Computed values

r2SCAN+rVV10 with HSE06 band edges run on InTe (100) contact on monoclinic HfZrO4 (001) [ferroelectric hafnia (100)] (remark: this method failed a lab check: a barrier's change between two metals on one substrate) finished: electron barrier = 1.82 eV, hole barrier = 3.90 eV